Computed values

r²SCAN run on Ta4GeSi in I422 finished: density = 13.95 g/cm³, mean distance to the nearest neighbour = 2.620 Å, lattice constant a = 6.188 Å, lattice constant c = 5.128 Å, mean distance from the Ta site to its 15 nearest neighbours = 3.037 Å
WC run on Au5Cu in P4/mmm finished: density of states within about 0.2 eV of the Fermi level = 0.301 states/eV per atom
r2SCAN+rVV10 run on Pb3Sn2SeTe4 in I4mm, +1.2% strain applied along the [100] axis finished: energy relative to the unstrained cell = 0.763 meV/atom, uniaxial stress, positive in tension = 0.632 GPa
r²SCAN run on Ta4VN5 in P-6m2 finished: formation energy = -1.30 eV per atom
TPSS run on MgCdO2 in I-42d (remark: doubtful: it includes the strain energy of another functional's geometry) finished: formation energy = -1.83 eV per atom
r²SCAN run on LaRuAs2 in R-3m finished: elastic constant C13 = 100.3 GPa, elastic constant C33 = 106.3 GPa, elastic constant C44 = 58.52 GPa, Drude plasma energy (mean over directions) = 3.801 eV, Drude plasma energy (in the basal plane) = 4.034 eV, Drude plasma energy (along c) = 3.287 eV
EAM (force field) run on Au3Ag4 in Immm, under uniaxial strain of +3.6% in the [010] direction, other dimensions fixed finished: lowest optical phonon at the zone centre (negative if imaginary) = 27.25 cm⁻¹
r²SCAN run on Ta3WCo2 in Fmm2, +1.5% biaxial strain in the (001) plane finished: calculated band gap = 0.00 eV